Computed values

triclinic Al$_{2}$CdSe$_{3}$Te (P1) by LDA -> electron effective mass m* 0.17 m_0